DFT results

Lu2SnSe (space group R-3m, rhombohedral) by PET-OMat-S (machine-learned potential) => shear modulus (Hill average) 22.66 GPa, Young's modulus (Hill average) 60.70 GPa, elastic constant C11 80.88 GPa, elastic constant C12 50.43 GPa, elastic constant C13 51.72 GPa, elastic constant C33 102.3 GPa